Simulation summary

Formula & Space group & Method & Result \\
\hline
Sr2InNbO6 & C2/m & DFT (r2SCAN) & average Sr Bader charge 1.63 e; average In Bader charge 1.98 e; average Nb Bader charge 2.86 e; average O Bader charge -1.35 e \\
monoclinic K$_2$Pu$_2$ZrSe$_6$ & C2/m, #12 & r2SCAN+rVV10 & average K Bader charge 0.81 e; average Pu Bader charge 1.73 e; average Zr Bader charge 2.07 e; average Se Bader charge -1.19 e \\
monoclinic Mg$_2$RhSi$_2$ & C2/m, #12 & DFT (r2SCAN) & average Mg Bader charge 1.61 e; average Rh Bader charge -1.75 e; average Si Bader charge -0.73 e \\
NbCl5 & P21/c & r2SCAN+rVV10 & average Nb Bader charge 2.42 e; average Cl Bader charge -0.48 e \\